DFT results

1. AuCu [Pmma], neutral Vac$_{Cu}$ defect, 32-atom supercell: HSE06 density of states within about 0.4 eV of the Fermi level 0.214 states/eV per atom
2. In5Sn3 [P4/mmm], Pb substituting for Sn (site 1 of 2), 8.33% Pb: PBEsol (remark: doubtful) density of states within about 0.4 eV of the Fermi level 0.467 states/eV per atom